Computed values

orthorhombic intermetallic Y5MgAu6 in Immm, no. 71 by DFT-r2SCAN => colour CIELAB (L*) 72, colour CIELAB (a*) 8, colour CIELAB (b*) 11, colour CIELAB (C*) 14
rhombohedral intermetallic LaScZn17 in R3m, no. 160 by DFT-r2SCAN => colour CIELAB (L*) 84, colour CIELAB (a*) -1, colour CIELAB (b*) -3, colour CIELAB (C*) 3